DFT results

1. MoNiCu2 (P4mm), (110) surface, 7.3 Å film: HSE12s DOS near EF (about ±0.2 eV) 0.510 states/eV per atom
2. ordered Zr₀.₂₅Ti₀.₇₅N (100) surface (I4/mmm), 4.3 Å thick film: EV93 (remark: doubtful) DOS near EF (about ±0.2 eV) 0.549 states/eV per atom
3. TiNb₂As (100) surface (I-4), 10.2 Å thick film: r2SCAN meta-GGA DOS near EF (about ±0.2 eV) 0.809 states/eV per atom
4. Pd₅Ge (110) surface (C2/m), 4.4 Å thick film: HISS DOS near EF (about ±0.2 eV) 0.381 states/eV per atom
5. Au₄In₂Sb (11-20) surface (R-3m), 5.4 Å thick film: HSE06 hybrid DFT (remark: doubtful) DOS near EF (about ±0.2 eV) 0.295 states/eV per atom
6. MoPt2Ge3 (Pmc21), (010) surface, 9.3 Å film: SOGGA DOS near EF (about ±0.2 eV) 0.612 states/eV per atom
7. Y3RhAl3Sn2 (P-62m), (10-10) surface, 12.4 Å film: DFT (PBEsol) DOS near EF (about ±0.2 eV) 0.506 states/eV per atom
8. LaZn₂As₂ (11-20) surface (P-3m1), 8.5 Å thick film: HSE06 hybrid DFT DOS near EF (about ±0.2 eV) 0.417 states/eV per atom
9. VW₂ (001) surface (I4/mmm), 9.2 Å thick film: HSE06 hybrid DFT DOS near EF (about ±0.2 eV) 1.089 states/eV per atom
10. Sr₂TcO₄, (001)-oriented film, thickness ≈ 13 Å, Ca substituted for the outermost Sr: DFT (PBEsol) DOS near EF (about ±0.2 eV) 0.376 states/eV per atom
11. Sc₂Pt₅Zn (100) surface (Pbam), 11.1 Å thick film: WC DOS near EF (about ±0.2 eV) 0.329 states/eV per atom
12. Ti₂CoNi₂Si₄ (P3m1): r²SCAN+rVV10 DOS near EF (about ±0.2 eV) 0.281 states/eV per atom
13. Au₈Sb (110) surface (I4/mmm), 12.6 Å thick film: MS0 DOS near EF (about ±0.2 eV) 0.383 states/eV per atom
14. PtPdZn₄, (100)-oriented film, thickness: approx. 8 Å, indexing: ordered cell, substitution: Mg for outermost Zn: DFT (PBEsol) DOS near EF (about ±0.2 eV) 0.312 states/eV per atom
15. LaPdGa₂Si (100) surface (Imm2), 12.5 Å thick film: WC DOS near EF (about ±0.2 eV) 0.417 states/eV per atom
16. Mn₂Fe (001) surface (C2/c), 9.8 Å thick film: DFT-LDA DOS near EF (about ±0.2 eV) 1.307 states/eV per atom
17. Co5NiCu (R3m), (11-20) surface, 3.7 Å film: r2SCAN meta-GGA DOS near EF (about ±0.2 eV) 0.777 states/eV per atom, spin polarization around the Fermi energy -56.22 %, maximum local spin moment 2.122 μ_B
18. NiAu4Ag (P4/mmm), (101) surface, 11.1 Å film: DFT (PBEsol) DOS near EF (about ±0.2 eV) 0.683 states/eV per atom
19. TaMo2C (P63/mmc), (11-20) surface, 4.5 Å film: optB88-vdW DOS near EF (about ±0.2 eV) 1.068 states/eV per atom
20. TiMoAl2 (Imm2), (010) surface, 12.6 Å film: r²SCAN+D3(BJ)-ATM DOS near EF (about ±0.2 eV) 0.644 states/eV per atom
21. Ti₂NbGe₂ (100) surface (P4/mbm), 6.8 Å thick film: r²SCAN+D3(BJ) DOS near EF (about ±0.2 eV) 0.900 states/eV per atom
22. Ba₂MgSn₆ (P-3m1): DFT (PBEsol) (remark: doubtful) DOS near EF (about ±0.2 eV) 0.459 states/eV per atom
23. HfPdNi (110) surface (I4mm), 6.9 Å thick film: DFT (PBEsol) DOS near EF (about ±0.2 eV) 0.672 states/eV per atom
24. Sr2AgZn (Amm2), (010) surface, 9.1 Å film: r2SCAN meta-GGA DOS near EF (about ±0.2 eV) 0.686 states/eV per atom